At the MS-PBEl level, hexagonal TiRuAs (P-62m) shows a volume of 14.9 Å³/atom. According to r²SCAN+rVV10, CaLaAuCu (Amm2) (on the lattice of CaLaPdCu) has a density of states within about 0.2 eV of the Fermi level of 0.693 states/eV per atom and a mean Fermi velocity of 3.783 10⁵ m/s. At the RPA@r²SCAN level, hexagonal ordered Ti0.5Zr0.5B2 (P6/mmm) shows an energy of formation of -1.04 eV/atom. At the Stillinger-Weber (force field) level, orthorhombic Hg3Se2Te (C222) shows a bulk modulus of 48 GPa. At the hybrid DFT (HSE06) level, rhombohedral Sr2OS (R-3m) shows a calculated band gap of 3.47 eV. At the SCAN+rVV10 level, CeFeGe3 (I4mm) (at 5 GPa) (remark: doubtful: the average over energy may be far from the value at the Fermi level itself, and can even change the other way) shows a density of states within about 0.2 eV of the Fermi level of 0.682 states/eV per atom. According to PET-OMAD-S (machine-learned potential), In3Zn (Pm-3m) has a bulk modulus of 43 GPa. According to DD-RSH-CAM, Cs2ZnSnCl6 (Fm-3m) has a calculated smallest direct gap of 4.370 eV. According to hybrid DFT (HSE06), trigonal NaLi2AcP2 (P-3m1) (-1.5% biaxial strain in the (0001) plane) has a calculated band gap of 1.41 eV. At the DFT (PBEsol) level, tetragonal VNi (P4/mmm) (remark: without LO-TO splitting) shows a top optical phonon of 286 cm-1. According to mTASK, Mg2ZnPb3Se3Te3 (P31m) has a mean electron mass of 0.28 m_e. According to TPSS, Ti2Cr (Cmcm) (+2.4% uniaxial strain along [010], other dimensions held) has a density of states within about 0.2 eV of the Fermi level of 1.461 states/eV per atom. At the MS-B86bl level, CoSi (C2/m) (remark: doubtful: it includes the strain energy of another functional's geometry) shows an energy of formation of -0.50 eV/atom. Experimentally, CoSi (P213) has a formation enthalpy of -100 kJ/mol (298 K). According to hybrid DFT (HSE06), monoclinic Ag2SiS3 (C2/c) has a volume of 21.9 Å³/atom. At the PET-OMat-S (machine-learned potential) level, monoclinic Sc2In2YN5 (C2/m) shows an energy of formation of -1.01 eV/atom. At the DFT (PBEsol) level, rhombohedral CaMgTi2O6 (R3) shows a bulk modulus of 155 GPa. At the DFT (PBEsol) level, Cu2ZnY2Se5 (Cm) (remark: doubtful) shows a mean electronic relative permittivity of 9.608 and a long-wavelength refractive index (mean over directions) of 3.100. At the hybrid DFT (HSE06) level, rhombohedral VRuCoSi3 (R3m) (remark: without LO-TO splitting) shows a top optical phonon of 398 cm-1. At the MACE-MPA-0 (machine-learned potential) level, orthorhombic ScGa2AlN4 (Amm2) shows a bulk modulus of 149 GPa. At the TASK level, monoclinic BaSn2S3 (C2/c) shows a calculated band gap of 2.42 eV. According to DFT (r2SCAN), Sc6As2PSe3 (C2/m) (-1.2% uniaxial strain along [100]) has a volume of 19.9 Å³/atom. At the hybrid DFT (HSE06) level, orthorhombic Ni2Al (Cmc2_1) (at 10 GPa) (remark: without LO-TO splitting) shows a top optical phonon of 390 cm-1. At the rigid-ion Morse (force field) level, gamma-Ni2SiO4 (-1.5% biaxial strain in the (111) plane) shows an energy relative to the unstrained cell of 5.531 meV/atom and a mean in-plane stress, positive in tension of -6.407 GPa. At the DFT (r2SCAN) level, tetragonal YSc2InN4 (P4mm) shows an energy of formation of -1.55 eV/atom. At the HISS level, tetragonal LuCo2Ge2 (I4/mmm) (+3% uniaxial strain along [001]) shows a volume of 15.0 Å³/atom. According to DFT (PBEsol), trigonal TiVRuC (P-3m1) (remark: without LO-TO splitting) has a top optical phonon of 678 cm-1. At the hybrid DFT (HSE06) level, Nb3Mo2WRu3Ni3 (P-1) shows a density of states within about 0.4 eV of the Fermi level of 0.577 states/eV per atom and an energy of mixing from NbMoRuNi and NbWRuNi in the Pmmm structure of -1.722 meV/atom. According to hybrid DFT (HSE06), CdZnSi2SbP3 (P1) has a calculated smallest direct gap of 1.598 eV. According to DFT (r2SCAN), orthorhombic Ag2Si (Immm) (remark: without LO-TO splitting) has a top optical phonon of 157 cm-1. According to HSEsol, monoclinic SrSnS2 (Cm) (on the lattice of SrSnSe2) has a calculated band gap of 1.32 eV. According to DFT (r2SCAN), tetragonal TaZnAl (P4/nmm) has a calculated band gap of 0.00 eV. According to DFT (PBEsol), In2Ga2As3P (R3m) has a volume of 25.0 Å³/atom.